DFT results

We ran DFT (r2SCAN) on Sr2Ca3Mg4 (space group P-3m1) and found that its width of hyperbolic range is 0.00 eV and its mean interband ε2 from 800 to 2500 nm is 22.
We ran DFT (r2SCAN) on Y2Ni4GaSn3 (space group P-4m2) and found that its states at the Fermi level is 0.59 per eV per atom.